Simulation summary

Q: What does PET-OMAD-S+D3(BJ) (machine-learned potential) give for MgZn2O3 (Cmc21, no. 36) (-2% biaxial strain in the (010) plane)?
A: The energy relative to the unstrained cell is 4.849 meV/atom and the mean in-plane stress, positive in tension is -3.274 GPa.

Task: estimate the rigid-ion Morse (force field) result for ZnSiO3 (Cm, no. 8) (+2% biaxial strain in the (001) plane).
Answer: energy relative to the unstrained cell 8.184 meV/atom and mean in-plane stress, positive in tension 6.313 GPa

Task: estimate the GFN1-xTB (tight binding) result for B20 CoSi (P213, no. 198) (+3% biaxial strain in the (001) plane).
Answer: energy relative to the unstrained cell 19.72 meV/atom and mean in-plane stress, positive in tension 8.511 GPa

Q: What does Stillinger-Weber (force field) give for ordered CdS0.125Se0.875 (Pm, no. 6) (+4.5% shear strain between [100] and [010])?
A: The energy relative to the unstrained cell is 5.412 meV/atom and the shear stress is 1.409 GPa.

Q: What does PET-OMat-S (machine-learned potential) give for CuZn2GaS4 (I-42m) (-0.75% uniaxial strain along [001])?
A: The energy relative to the unstrained cell is 0.198 meV/atom and the uniaxial stress, positive in tension is -0.438 GPa.

Task: estimate the r2SCAN+D3(BJ) result for wurtzite InAs (P63mc) (+2.4% biaxial strain in the (11-20) plane).
Answer: energy relative to the unstrained cell 10.34 meV/atom and mean in-plane stress, positive in tension 2.593 GPa

Q: What does PET-MAD-S 1.6 (machine-learned potential) give for WMo3N4 (P63mc) (+1% biaxial strain in the (0001) plane)?
A: The energy relative to the unstrained cell is 2.704 meV/atom and the mean in-plane stress, positive in tension is 4.231 GPa.

Q: What does SevenNet-l3i5 (machine-learned potential) give for a sheet of CuFeCl4 (+0.5% biaxial strain in its plane)?
A: The energy relative to the unstrained cell is 0.222 meV/atom and the mean in-plane stress, positive in tension is 0.189 N/m.

Task: estimate the GGA-PBEsol result for a sheet of PbFI (+1.5% biaxial strain in its plane).
Answer: energy relative to the unstrained cell 1.696 meV/atom and mean in-plane stress, positive in tension 0.843 N/m

Q: What does GGA-PBEsol give for YRh3C (Pm-3m, no. 221) (+3% uniaxial strain along [111], other dimensions held)?
A: The energy relative to the unstrained cell is 12.26 meV/atom and the uniaxial stress, positive in tension is 9.230 GPa.

Task: estimate the MACE-MPA-0+D3(BJ) (machine-learned potential) result for Sr3HfTi2O9 (P4/mmm, no. 123) (+0.8% biaxial strain in the (110) plane).
Answer: energy relative to the unstrained cell 1.763 meV/atom and mean in-plane stress, positive in tension 2.732 GPa

Q: What does PET-MAD-S 1.6 (machine-learned potential) give for Ta5MoN6 (P-6m2) (+1.2% biaxial strain in the (0001) plane)?
A: The energy relative to the unstrained cell is 6.023 meV/atom and the mean in-plane stress, positive in tension is 7.407 GPa.

Task: estimate the MACE-MPA-0 (machine-learned potential) result for HfZrNbN3 (I4mm, no. 107) (-2% biaxial strain in the (110) plane).
Answer: energy relative to the unstrained cell 17.94 meV/atom and mean in-plane stress, positive in tension -12.93 GPa

Task: estimate the MACE-MPA-0 (machine-learned potential) result for Mn3Co3Ga2 (R-3m) (-1.2% biaxial strain in the (0001) plane).
Answer: energy relative to the unstrained cell 3.664 meV/atom and mean in-plane stress, positive in tension -4.024 GPa

Q: What does MACE-MPA-0 (machine-learned potential) give for Mg3FeTe4 (P-4m2, no. 115) (+1.2% biaxial strain in the (110) plane)?
A: The energy relative to the unstrained cell is 1.222 meV/atom and the mean in-plane stress, positive in tension is 0.494 GPa.

Q: What does rev-vdW-DF2 give for SiWO5 (Pm) (+1.5% biaxial strain in the (001) plane, other dimensions held)?
A: The energy relative to the unstrained cell is 2.284 meV/atom and the mean in-plane stress, positive in tension is 1.913 GPa.

Q: What does GGA-PBE give for CuGaW2O8 (P2, no. 3) (-3% biaxial strain in the (001) plane)?
A: The energy relative to the unstrained cell is 16.82 meV/atom and the mean in-plane stress, positive in tension is -8.241 GPa.

Q: What does PET-OMat-S+D3(BJ) (machine-learned potential) give for Sn2SSe3 (P3m1) (+2% biaxial strain in the (0001) plane)?
A: The energy relative to the unstrained cell is 5.625 meV/atom and the mean in-plane stress, positive in tension is 1.824 GPa.

Task: estimate the LAK result for Ba2TiSnO6 (P4/mmm, no. 123) (+1.5% uniaxial strain along [110]).
Answer: energy relative to the unstrained cell 2.228 meV/atom and uniaxial stress, positive in tension 4.004 GPa

Q: What does MACE-MPA-0 (machine-learned potential) give for NaBa3BiO6 (R-3c) (+1% uniaxial strain along [1-100])?
A: The energy relative to the unstrained cell is 0.482 meV/atom and the uniaxial stress, positive in tension is 0.861 GPa.

Task: estimate the EAM (force field) result for FePt2Ni (P4/mmm, no. 123) (+3% biaxial strain in the (110) plane, other dimensions held).
Answer: energy relative to the unstrained cell 31.26 meV/atom and mean in-plane stress, positive in tension 12.45 GPa

Task: estimate the PET-OMAD-S (machine-learned potential) result for ordered Hf0.75Zr0.25O2 (P-4m2, no. 115) (+2.4% biaxial strain in the (001) plane).
Answer: energy relative to the unstrained cell 21.19 meV/atom and mean in-plane stress, positive in tension 12.60 GPa

Task: estimate the GFN1-xTB (tight binding) result for Ga7AlP2As6 (R3) (+2.4% biaxial strain in the (0001) plane, other dimensions held).
Answer: energy relative to the unstrained cell 10.54 meV/atom and mean in-plane stress, positive in tension 3.086 GPa

Q: What does GGA-PBE give for AsTe (Fm-3m, no. 225) (+2.4% uniaxial strain along [111], other dimensions held)?
A: The energy relative to the unstrained cell is 3.107 meV/atom and the uniaxial stress, positive in tension is 1.863 GPa.

Task: estimate the PET-OMat-S (machine-learned potential) result for InScZnO4 (R3m, no. 160) (-1.6% biaxial strain in the (11-20) plane).
Answer: energy relative to the unstrained cell 4.107 meV/atom and mean in-plane stress, positive in tension -3.106 GPa

Q: What does GGA-PBE give for Sr2ZnN2 (I4/mmm) (-1% biaxial strain in the (001) plane)?
A: The energy relative to the unstrained cell is 1.621 meV/atom and the mean in-plane stress, positive in tension is -1.421 GPa.

Task: estimate the PET-OMAD-S+D3(BJ) (machine-learned potential) result for ordered CdSe0.5Te0.5 (P-4m2, no. 115) (-2.4% biaxial strain in the (001) plane, other dimensions held).
Answer: energy relative to the unstrained cell 12.25 meV/atom and mean in-plane stress, positive in tension -2.868 GPa

Q: What does GGA-PBE give for CdHgSeTe (R3m) (+1% biaxial strain in the (0001) plane)?
A: The energy relative to the unstrained cell is 1.298 meV/atom and the mean in-plane stress, positive in tension is 0.699 GPa.

Q: What does SevenNet-0 (machine-learned potential) give for RuCo2Ni2Si10 (I4mm, no. 107) (-2.25% biaxial strain in the (001) plane, other dimensions held)?
A: The energy relative to the unstrained cell is 13.61 meV/atom and the mean in-plane stress, positive in tension is -7.582 GPa.

Q: What does GGA-PBEsol give for Ag2LiCl2Br (P3m1, no. 156) (+3% biaxial strain in the (0001) plane)?
A: The energy relative to the unstrained cell is 4.051 meV/atom and the mean in-plane stress, positive in tension is 1.113 GPa.

Task: estimate the LDA result for BaPbZr2O6 (Pmm2, no. 25) (+1.5% uniaxial strain along [001]).
Answer: energy relative to the unstrained cell 1.584 meV/atom and uniaxial stress, positive in tension 2.407 GPa

Q: What does PET-MAD-S 1.6 (machine-learned potential) give for InLiO (P4/mmm, no. 123) (+0.8% biaxial strain in the (110) plane)?
A: The energy relative to the unstrained cell is 1.756 meV/atom and the mean in-plane stress, positive in tension is 2.507 GPa.